First-principles data

Q: What does rev-vdW-DF2//r2SCAN+rVV10 give for the removal of one surface atom as NH3(g) on initially clean β-Si3N4(10-10) with 4.5 H/nm² adsorbed (1.32 nm² cell) (remark: not checked against measurements; a rebuilt layer, which a real surface needn't reach; an upper bound)?
A: The E_removal (easiest site found, any ligands from the surface) is 4.85 eV.

Task: estimate the HSE06 on r2SCAN geometries result for an O atom (bonded to 3 In at 2.07 to 2.12 Å) in amorphous indium gallium oxide with an atomic In:Ga ratio of 2:1 (defect-free, quenched sample 7) (remark: such values missed their lab check; a learned potential made the glass; the sign means little, as η is near 1).
Answer: electric quadrupole coupling constant C_Q of the O-17 nucleus 4.07 MHz

Task: estimate the RPBE//rev-vdW-DF2 result for CH3CH(CH2)CH3 transfer from adsorbed CpAl(CH3CH(CH2)CH3)2 to the Al/Ru-terminated RuAl(110) surface to leave adsorbed CpAl(CH3CH(CH2)CH3) (remark: an adsorbate's ring lies on the surface, and has nearly left its metal; the barrier may be too low, as DFT didn't follow the whole path).
Answer: activation energy from the adsorbed reactant 0.54 eV

Q: What does HSE06 give for the nitrogen–lithium complex (N_O–Li_i) in baddeleyite-type hafnium(IV) oxide (charge +1, spin 1/2, on the O site with 3 Hf at a mean 2.08 Å, about C1 symmetry, nucleus: Hf with 6 O at 2.03 to 2.25 Å and 1 N at 2.22 Å, 2.22 Å from the atom with the most spin) (remark: this charge is never the stable one; the isotropic part lacks core polarization)?
A: The ¹⁷⁷Hf isotropic hyperfine parameter a_iso is -11.0 MHz and the ¹⁷⁷Hf dipolar HFC A_dip (A∥ = A_iso + 2A_dip) is 0.75 MHz.

Q: What does r2SCAN ΔSCF on r2SCAN+rVV10 geometries give for a C atom (bonded to 3 H and Ga; C-Ga 2.00 Å; one of 2 alike) of intact adsorbed GaMe3 on hydroxylated monoclinic ZrO2(-111) surface (4.5 bridging OH/nm²) (coverage 0.75 per nm²) (remark: its lab check passed, but had no case like this; a bond of the surface opens)?
A: The BE(C 1s) relative to E_vac of the surface prior to adsorption (single-line experimental calibration) is 287.84 eV.

Task: estimate the rev-vdW-DF2 result for Co(CO)3(NO) adsorbed on Si-terminated CoSi2(111) precovered with 5.4 CH3 per nm² (1.12 nm² cell) (remark: the surface itself rearranges).
Answer: net atoms-in-molecules (AIM) charge of the adsorbate -1.90 e, ΔΦ (after minus before adsorption) 0.87 eV and maximum harmonic vibrational wavenumber of the adsorbate 2052 cm⁻¹

Q: What does r2SCAN+rVV10 give for the reaction Zn-O-H* + SiH(NMe2)3 → Zn-O-SiH(NMe2)2* + HNMe2 (next cycle's ligand exchange; following O-H* + ZnMe2 → O-ZnMe* + CH4 and then O-ZnMe* + H2O → O-Zn(OH)* + CH4; the grafted Zn is bonded to one O and one OH of the surface) on hydroxylated α-cristobalite SiO2(101) (single silanols, 4.9 OH/nm²) (1.63 nm² cell) (remark: the reference surface relaxed to a lower form)?
A: The vacuum-aligned highest occupied eigenvalue of the initial slab is -7.33 eV, the slab LUMO energy relative to vacuum before the reaction step is -1.65 eV and the change in the slab's outward dipole per supercell on going from the initial surface to the saddle point is 0.69 e Å.

Q: What does r2SCAN on r2SCAN+rVV10 geometries give for 2H-MoS2 (P63/mmc) with a substitutional P_S density of 5.8×10²⁰ cm⁻³ (1.56% of the S sublattice) (bulk layered crystal, periodic array of neutral dopants, at the undoped r2SCAN+rVV10 lattice, no spin-orbit coupling) (remark: the same calculation in HSE06 missed its lab check)?
A: The theoretical change in the gap between the host-like VBM and CBM on doping is -0.051 eV.

Q: What does PBEsol give for Ba-doped monoclinic Hf0.75Zr0.25O2 (P21/c) with Ba on 6.25% of cation sites and charge-compensating vacancies on 3.12% of O sites (stress-free, one quasi-random Hf23Zr7Ba2O62 cell) (remark: not checked against measurements)?
A: The average high-frequency dielectric constant ε∞ is 5.01.

Task: estimate the HSE06 ΔSCF on r2SCAN+rVV10 geometries result for a C atom (bonded to H, N and C; one of 2 alike) of intact adsorbed pyridine on bare GaN(10-10) (coverage 1.01 per nm²) (remark: not checked against measurements; less sure, as electrons probably drifted into a level that the hole pulls down).
Answer: C 1s core-level shift relative to the C bonded to H, N and C in gas-phase pyridine 0.10 eV

Task: estimate the LDA result for HfO2 (polar orthorhombic Pca2₁) doped with Ba on 6.25% of the cation sublattice and charge-balanced by vacancies on 3.12% of O sites (clamped to the polar phase's (001) plane at +2% biaxial strain, in its own lowest orientation, one quasi-random Hf30Ba2O62 cell) (remark: not checked against measurements).
Answer: shortest axis of the pseudocubic unit cell 4.925 Å, pseudocubic lattice parameter bpc, with apc ≤ bpc ≤ cpc 5.072 Å and length of the longest pseudocubic cell edge 5.330 Å

Q: What does r2SCAN ΔSCF on HSE06 geometries give for a Hf atom (bonded to 5 O at 1.96 to 2.32 Å and 1 N at 2.31 Å; bonded to the added N; 0.5 Å into the amorphous HfO2 from the interface) at an O vacancy with added N (charge +2; spin moment 1 μB; 0.6 Å into the amorphous HfO2 from the interface) in a stack of amorphous HfO2 on amorphous InGaZn4O7 (remark: atoms' shifts narrowly missed their lab check; one small model of the interface; the mean of any spin-split line; includes a wider rearrangement of the stack; the frozen core made Hf's shifts 21% too large in test molecules)?
A: The ΔEB(Hf 4f) relative to the same atom in the defect-free system is -0.11 eV.

Q: What does RPBE + harmonic transition-state theory on rescaled r2SCAN geometries and vibrations give for diffusion of interstitial phosphorus in gold dialuminide (space group Fm-3m, No. 225) (at rest P takes a site of Au and pushes that atom out, under 1 bar of P2, as if the solution stayed dilute and no compound formed) (remark: not checked against measurements; the lowest interstitial has a host atom off its site, which may take a high barrier to reach; in the undisturbed crystal it would dissolve less, bind to vacancies more strongly and perhaps move faster; reaching this path from the most stable site may cost more)?
A: The common logarithm of the permeability coefficient in atoms per metre per second at 100 °C is -9.1, the common logarithm of the permeability coefficient in atoms per metre per second at 400 °C is 3.2 and the common logarithm of the permeability coefficient in atoms per metre per second at 800 °C is 8.9.

Task: estimate the r2SCAN result for an H atom (neighbours Zn at 1.64 Å (which has 3 O), Ga at 1.79 Å (2 O); nearest O at 2.63 and 2.65 Å) at an O vacancy holding one H (charge -1; as H on metal; the missing O was bonded to 2 Ga and 1 Zn; nearest metals Ga at 1.4 Å, Ga at 2.0 Å, Zn at 2.0 Å, Ga at 3.3 Å and Ga at 3.5 Å) in amorphous gallium zinc oxide with an atomic Ga:Zn ratio of 1:1 (remark: such values missed their lab check, which had only other elements; a learned potential made the glass; metals trap two of the electrons; includes a lasting rearrangement of the glass).
Answer: C_Q (e²qQ/h) of ²H 0.068 MHz and asymmetry parameter η of the electric field gradient tensor 0.34

Q: What does HSE06 give for the nitrogen–hydrogen complex (N_O–H_i) in cubic yttrium sesquioxide (space group Ia-3, No. 206) (charge -1, spin 1/2, about C1 symmetry) (remark: this charge is never the stable one)?
A: The spin population summed over all H atoms is 0.00 electrons, the spin population summed over all N atoms is 0.01 electrons, the spin population summed over all O atoms is 0.38 electrons and the spin population summed over all Y atoms is 0.61 electrons.

Task: estimate the r2SCAN+rVV10 result for a bilayer of α-In2Se3-type In2S3 (fourfold side down) on α-In2Se3-type In2S3 (fourfold side up) in AcBbA BcCaB stacking (at -2% biaxial strain, sites lettered from the bottom, anions in capitals) (remark: not checked against measurements; a layer's own planes slip at some shifts, so it may keep its form only by symmetry).
Answer: distance from the top atomic plane of the lower layer to the bottom atomic plane of the upper layer 3.060 Å, change in electrostatic potential from the bottom vacuum to the top vacuum 8.7 mV, rigid-layer shear mode frequency 13.9 cm⁻¹, out-of-plane rigid-layer mode frequency 25.1 cm⁻¹, site-averaged interlayer electrostatic potential difference φ_upper − φ_lower 7.8 mV and Δne transferred from the lower to the upper layer 0.13 ×10¹² cm⁻²

Q: What does DD-RSH-CAM give for calcium at the germanium position (Ca_Ge) in rutile germanium(IV) oxide?
A: The closest calcium–oxygen distance, charge state 0 is 2.11 Å, the Ca displacement from the ideal lattice site, charge state 0 is 0.00 Å, the closest calcium–oxygen distance, charge state -1 is 2.10 Å, the Ca displacement from the ideal lattice site, charge state -1 is 0.09 Å, the closest calcium–oxygen distance, charge state -2 is 2.13 Å and the Ca displacement from the ideal lattice site, charge state -2 is 0.00 Å.

Task: estimate the r2SCAN result for Ge on Zr's site in amorphous Ni50Zr50 (mean over sites) (remark: not checked against measurements; a learned potential made the glass; some hops differ from the host atom's; only 1 site gave a value; sites were chosen for an easy hop of the host's atom).
Answer: E_bind to an adjacent Zr vacancy (> 0 for attraction) -0.03 eV

Q: What does rev-vdW-DF2 give for a parallel bilayer of MoSi2N4 in AbBcBbA BcCaCcB stacking (under a vertical pressure of 8 GPa, sites lettered from the bottom, anions in capitals) (remark: not checked against measurements)?
A: The distance from the top atomic plane of the lower layer to the bottom atomic plane of the upper layer is 2.576 Å, the change in electrostatic potential from the bottom vacuum to the top vacuum is 357.4 mV, the rigid-layer shear mode frequency is 31.7 cm⁻¹, the out-of-plane rigid-layer mode frequency is 62.6 cm⁻¹ and the site-averaged interlayer electrostatic potential difference φ_upper − φ_lower is 349.2 mV.

Q: What does r2SCAN molecular dynamics give for the recoil ejection of SiBr from the surface of pristine Si(100) in the p(2×2) buckled-dimer reconstruction after an uptake of 0.8 HBr nm⁻² (kick along the outward normal to the group SiBr as a whole, which has 3 Si-Si bonds to the surface and whose Si lies 2.09 Å below the highest atom, 1.18 nm² cell at 0 K, one trajectory after a recoil of 17.86 eV)?
A: The max. displacement in the slab as the SiBr group gets clear is 1.39 Å.

Q: What does spin-polarized r2SCAN+rVV10 on geometries relaxed without spin give for a shorted capacitor of polar (Pca21) Hf0.5Zr0.5O2 (001) on Ti-ended TiN(111) and under Ta-ended TaN(111) (8 cation planes thick, ordered alloy, rock-salt TiN and rock-salt TaN strained to fit the film, abrupt single-domain model, polarization counted from cubic fluorite, at the bottom electrode) (remark: the same calculation in r2SCAN+rVV10 missed its lab check; an electrode reconstructed; includes any change in the interface's bonding)?
A: The n-type SBH difference between polarization states (away from minus toward the electrode) is 0.68 eV.

Q: What does r2SCAN give for carborundum (space group F-43m, No. 216) (in compression along [111], other stresses relaxed)?
A: The Si-C bond length (most elongated or least shortened bond) under a compressive strain of 0% is 1.886 Å, the Si-C bond length (most elongated or least shortened bond) under a compressive strain of 0.8% is 1.884 Å, the Si-C bond length (most elongated or least shortened bond) under a compressive strain of 2% is 1.881 Å, the Si-C bond length (most elongated or least shortened bond) under a compressive strain of 4% is 1.876 Å, the Si-C bond length (most elongated or least shortened bond) under a compressive strain of 6% is 1.872 Å and the Si-C bond length (most elongated or least shortened bond) under a compressive strain of 8% is 1.868 Å.

Q: What does TASK give for C_Si near the nitrided SiO2/4H-SiC(11-20) interface (0.9 Å into the 4H-SiC from interface 1) (remark: one site in one model; one charge is only metastable; the same calculation in HSE06 missed its lab check)?
A: The +1/0 trap level above the valence band edge of 4H-SiC is -0.16 eV, the 0/-1 trap level above the valence band edge of 4H-SiC is 2.97 eV and the -1/-2 trap level above the valence band edge of 4H-SiC is 3.23 eV.

Task: estimate the r2SCAN result for an O atom (bonded to 3 Ga at 1.83 to 1.90 Å) in amorphous Ga-Zn oxide (Ga:Zn = 5:1) (defect-free, quenched sample 6) (remark: such values missed their lab check; a learned potential made the glass).
Answer: electric quadrupole coupling constant C_Q of the O-17 nucleus 6.61 MHz and asymmetry parameter η of the electric field gradient tensor 0.14

Q: What does RPBE//rev-vdW-DF2 give for the bond scission of adsorbed RhO2 that gives RhO* and O* on rhodium (100)?
A: The activation energy from the adsorbed reactant is 0.43 eV.

Q: What does PBEsol on HSE06 geometries give for the hafnium–titanium complex (Hf_Al–Ti_Al) in 2H-aluminium nitride (charge +1, spin 1/2, about Cs symmetry, nucleus: N with 2 Al at 1.88 Å, 1 Hf at 2.01 Å and 1 Ti at 2.08 Å, 2.08 Å from the atom with the most spin)?
A: The ¹⁴N Fermi contact hyperfine constant is -3.61 MHz, the axial part b of the ¹⁴N hyperfine interaction (A∥ = a_iso + 2b) is 1.67 MHz, the ¹⁴N NQCC is -1.12 MHz and the spin density integrated over the atom's Voronoi cell is 0.051 electrons.

Q: What does r2SCAN on r2SCAN+rVV10 geometries give for one triplet O2 molecule in amorphous GeSe2 (at one cell's bottleneck, in a ring of 10 Ge and 10 Se atoms, centred 2.5 Å from the nearest atom of the undisturbed glass, closest contact O to Se 2.89 Å) (remark: not checked against measurements; a learned potential made the glass; the search can miss sites where the gas takes an electron or reacts; the top is approximate, as no saddle converged)?
A: The gas permeation barrier, taken as the maximum insertion energy along the easiest path through the glass with respect to the free gas is 0.44 eV and the Ea for diffusion (highest transition state on the easiest route through the glass vs. the most stable site) is 0.49 eV.

Q: What does r2SCAN give for an O atom (bonded to 3 In and 1 Ga; 3.10 Å from the defect) at an O vacancy holding one H (charge +1; as H on metal; the missing O was bonded to 4 In; nearest metals In at 2.0 Å, In at 2.2 Å, In at 2.2 Å, In at 2.3 Å and Ga at 3.3 Å) in amorphous In-Ga-Zn-O (In:Ga:Zn = 3:2:1) (remark: not checked against measurements; a learned potential made the glass; without the cell's charged background, about 0.2 eV higher per unit of positive charge; with the core hole its sign may differ)?
A: The initial-state ΔBE(O 1s) vs. the O mean in the defect-free film is 0.37 eV and the initial-state contribution to the O 1s binding energy shift, referenced to the same atom with no defect present is 0.07 eV.

Q: What does r2SCAN on r2SCAN+rVV10 geometries give for reacted TiCl4 (split into Cl3Ti (on Ge and Si) and Cl (on Si)) on (100)-oriented Si0.5Ge0.5 with a bare surface (tilted dimers, p(2×2) superstructure) (coverage 0.82 per nm²) (remark: one random arrangement of the alloy; other products may be lower)?
A: The ΔE_vac relative to the adsorbate-free surface is 0.26 eV.

Q: What does ωB97M-V/SMD//B3LYP-D4 give for the aqueous-phase oxidation of SiH2(OH)-GeH3 (a model cluster for SiGe) with H2SO5 at the Si-Ge bond (3 further explicit waters, etchant at 1 mol/L, its parts already together, multistep oxidation) (remark: this method missed its lab check)?
A: The Gibbs free energy of the reactant complex relative to the separated reactants at 25 °C is 18.2 kJ/mol, the free energy ΔG of the reaction intermediate referenced to infinitely separated reactants (adduct, 25 °C) is 39.9 kJ/mol, the Gibbs energy of the second transition state relative to the separated reactants (Si-O forms, Ge-O forms, Si-Ge breaks, O-O breaks and H transfer, 25 °C) is 91.2 kJ/mol and the Gibbs energy ΔG of the post-reactive complex relative to the reactants at infinite separation (25 °C) is -456.3 kJ/mol.

Q: What does r2SCAN ΔSCF on r2SCAN+rVV10 geometries give for a surface O atom (bonded to H and Zn, and to C of the adsorbate; donating an H bond to O; 0.7 Å above the adsorbate-free surface's top heavy atom) beside intact adsorbed C2H4 on hydroxylated w-ZnO(0001) with a bridging OH coverage of 5.6 nm⁻² (coverage 0.92 per nm²) (remark: the slab has an unscreened polarization field; a bond of the surface opens)?
A: The final-state contribution to the O 1s core-level shift relative to the substrate peak is 1.25 eV.

Q: What does r2SCAN give for an O atom (bonded to 3 In and 1 Ga; 3.42 Å from the defect) at an O vacancy (charge +2; the missing O was bonded to 3 Ga; nearest metals Ga at 2.0 Å, Ga at 2.2 Å, Ga at 2.3 Å, Ga at 3.2 Å and In at 3.5 Å) in amorphous indium gallium oxide with an atomic In:Ga ratio of 1:1 (remark: such values missed their lab check; a learned potential made the glass)?
A: The electric quadrupole coupling constant C_Q of the O-17 nucleus is -1.95 MHz and the asymmetry parameter η of the electric field gradient tensor is 0.60.